First-principles data

At the DFT-PBEsol level, TiTa4Mo (space group C2/m) shows a frequency of the lowest Γ-point optical mode (negative values denote imaginary frequencies) of 102.8 cm^-1.

At the DFT-PBEsol level, SrBi2ZrO6 (space group R3) (at 2 GPa) shows a frequency of the lowest Γ-point optical mode (negative values denote imaginary frequencies) of 85.69 cm^-1, an average high-frequency dielectric constant of 5.792, a n_avg (long-wavelength limit, mean over directions) of 2.407 and a birefringence Δn (ne − no) of -0.096.

According to DFT-PBEsol, Al3As2Sb (space group Imm2) (+4.5% biaxial strain in the (010) plane) has a frequency of the lowest Γ-point optical mode (negative values denote imaginary frequencies) of 75.74 cm^-1, a mean κ_lat (T = 300 K) of 28.68 W/(m K) and a direction-averaged lattice contribution to the thermal conductivity at 300 K with every element isotopically pure of 29.14 W/(m K).

At the DFT-r2SCAN level, monoclinic aluminum orthoniobate (space group C2/m, #12) (-2% equibiaxial strain in (001)) shows a frequency of the lowest Γ-point optical mode (negative values denote imaginary frequencies) of 133.7 cm^-1, an average high-frequency dielectric constant of 3.884 and a n_avg (long-wavelength limit, mean over directions) of 1.971.

According to DFT-r2SCAN, Ta₇Cr (space group Cmmm, #65) has a frequency of the lowest Γ-point optical mode (negative values denote imaginary frequencies) of 87.00 cm^-1.

At the HSEsol level, wurtzite CdSe (space group P63mc) (+2% biaxial strain in the (10-10) plane) shows a frequency of the lowest Γ-point optical mode (negative values denote imaginary frequencies) of 37.52 cm^-1.

According to DFT-r2SCAN, rocksalt gallium monotelluride (uniaxially strained by -3% along [111], zero transverse strain) has a frequency of the lowest Γ-point optical mode (negative values denote imaginary frequencies) of 80.75 cm^-1.

At the DFT-r2SCAN level, Sc₃Cu₂Zn (space group P4/mmm, #123) (+1% uniaxial strain parallel to [110]) shows a frequency of the lowest Γ-point optical mode (negative values denote imaginary frequencies) of 101.8 cm^-1.